Simulation summary

[DFT-PBEsol] Sn₂ZrTiO₆ (P4mm): crystal density = 5.866 g cm⁻³, average nearest-neighbor distance = 2.025 angstrom, length of lattice vector a = 3.924 angstrom, lattice parameter c = 8.686 angstrom, average of the 4 shortest interatomic distances from the Sn site = 2.391 angstrom
[PET-OMAD-S (machine-learned potential)] MgZnO₂ (Cmmm), under biaxial strain of +1.6% in the (001) plane, other dimensions fixed: strain energy = 4.420 meV/atom, mean in-plane stress (negative in compression) = 3.490 GPa
[HSE03] CrTaN₂ (Cm), cell parameters taken from CrMoN₂: calculated Eg = 0.00 eV
[PET-OMat-S (machine-learned potential)] CoCuAl₅ (Cm), +1% biaxial strain parallel to (010): strain energy = 1.208 meV/atom, mean in-plane stress (negative in compression) = 1.375 GPa
[DFT-PBEsol] CoPtSi₄ (R3̄m): electronic density of states near the Fermi level (within about 0.4 eV) = 0.225 states/eV per atom
[DFT (LDA)] Ti4Si3Ge (P2/m): electronic density of states near the Fermi level (within about 0.2 eV) = 0.538 states/eV per atom
[DFT-PBEsol] La₂AgCuSi₂ (P6̄m2), +1.6% [0001] uniaxial strain: electronic density of states near the Fermi level (within about 0.2 eV) = 0.691 states/eV per atom, strain energy = 1.450 meV/atom, σ (uniaxial, tension positive) = 1.307 GPa
[MACE-MPA-0 (machine-learned potential)] marcasite-type iron diphosphide (Pnnm), +1.5% biaxial strain parallel to (001): strain energy = 7.741 meV/atom, mean in-plane stress (negative in compression) = 6.429 GPa